At the SCAN level, the (001) face of scheelite-type NaO$_4$I (14.7 Å film) shows a conduction band minimum below the vacuum level of 6.14 eV.

At the HSE06@PBE level, a nanosheet of 1T-HfS$_2$ (P$\bar{3}$m1) (2 layers) shows a computed smallest valence-to-conduction band gap at the same k-point of 3.054 eV.